With r2SCAN, we obtain for PtAl2 in No. 225 (fluorite phase, (111)[11-2] shear deformation with the remaining strain components free to relax) (remark: past the first instability in r2SCAN) a d(Al–Al) (most elongated Al–Al bond, shear strain γ = 35%) of 3.838 Å.